{"compound": "tetragonal Ni1 Ru2 W1", "space_group": "No. 123", "system": "-2% axial strain in the [001] direction", "method": "r2SCAN+rVV10", "electronic density of states near the Fermi level (within about 0.2 eV) [states/eV per atom]": 0.504, "⟨v_F⟩ [10⁵ m/s]": 5.135, "total energy per atom referenced to zero strain [meV atom⁻¹]": 3.901, "uniaxial normal stress (compression negative) [GPa]": -4.824}
{"compound": "La6LuScO2", "space_group": "Fm-3m", "system": "+0.5% biaxial strain in the (001) plane", "method": "HISS+SOC", "electronic density of states near the Fermi level (within about 0.2 eV) [states/eV per atom]": 0.656, "total energy per atom referenced to zero strain [meV atom⁻¹]": 0.390, "mean in-plane stress σ_∥ (positive = tensile) [GPa]": 0.457}
{"compound": "tetragonal Au6 Pd1 Zn1", "space_group": "No. 139", "system": "cell parameters taken from CdPdAu6", "method": "MS0", "remark": "doubtful", "electronic density of states near the Fermi level (within about 0.2 eV) [states/eV per atom]": 0.331}
{"compound": "trigonal C1 Si5", "space_group": "No. 156", "method": "PBEsol", "electronic density of states near the Fermi level (within about 0.2 eV) [states/eV per atom]": 0.141, "direction-averaged ω_p [eV]": 1.999, "intraband plasma energy for polarisation parallel to the basal plane [eV]": 2.220, "Drude plasma energy ħω_p along the c axis [eV]": 1.459, "directionally averaged resistivity–mean free path product [10⁻¹⁶ Ω m²]": 53.79, "resistivity–mean free path product in the basal plane [10⁻¹⁶ Ω m²]": 44.53}
{"compound": "CaAg2", "space_group": "Imma", "system": "+3% biaxial strain in the (010) plane, other dimensions held", "method": "r2SCAN+D3(BJ)-ATM", "electronic density of states near the Fermi level (within about 0.2 eV) [states/eV per atom]": 0.358, "total energy per atom referenced to zero strain [meV atom⁻¹]": 18.72, "mean in-plane stress σ_∥ (positive = tensile) [GPa]": 4.069}
{"compound": "Ti2Ga", "space_group": "P63/mmc", "method": "HSE06", "electronic density of states near the Fermi level (within about 0.2 eV) [states/eV per atom]": 0.575}
{"compound": "orthorhombic Te1 Ti5", "space_group": "No. 65", "system": "at p = 16 GPa", "method": "PBEsol", "electronic density of states near the Fermi level (within about 0.2 eV) [states/eV per atom]": 1.290}
{"compound": "B2 RuAl", "space_group": "Pm-3m", "system": "+0.75% biaxial strain in the (110) plane", "method": "PBEsol", "electronic density of states near the Fermi level (within about 0.2 eV) [states/eV per atom]": 0.790, "⟨v_F⟩ [10⁵ m/s]": 5.601, "total energy per atom referenced to zero strain [meV atom⁻¹]": 1.958, "mean in-plane stress σ_∥ (positive = tensile) [GPa]": 3.093}
{"compound": "tetragonal Ge1 Ru2 Si1 Y1", "space_group": "No. 107", "system": "+2% (001) biaxial strain", "method": "WC", "remark": "doubtful: the average over energy may be far from the value at the Fermi level itself, and can even change the other way", "electronic density of states near the Fermi level (within about 0.2 eV) [states/eV per atom]": 0.472}
{"compound": "tetragonal Ba1 Ga3 In1", "space_group": "No. 107", "method": "r2SCAN", "electronic density of states near the Fermi level (within about 0.2 eV) [states/eV per atom]": 0.320}
{"compound": "cubic Mn1 Ni1 Ta1 Ti1", "space_group": "No. 216", "system": "+0.5% (001) biaxial strain", "method": "HSE06", "electronic density of states near the Fermi level (within about 0.2 eV) [states/eV per atom]": 0.847, "⟨v_F⟩ [10⁵ m/s]": 3.406, "total energy per atom referenced to zero strain [meV atom⁻¹]": 0.333, "mean in-plane stress σ_∥ (positive = tensile) [GPa]": 0.986}
{"compound": "orthorhombic Al4 Mo1 Nb1 Ti2", "space_group": "No. 47", "method": "TM", "electronic density of states near the Fermi level (within about 0.2 eV) [states/eV per atom]": 0.547}